1. TiGaRuIr (No. 166), (4+4) SL: r²SCAN mean density of states in a window of roughly ±0.4 eV centred on E<sub>F</sub> 0.318 states/eV per atom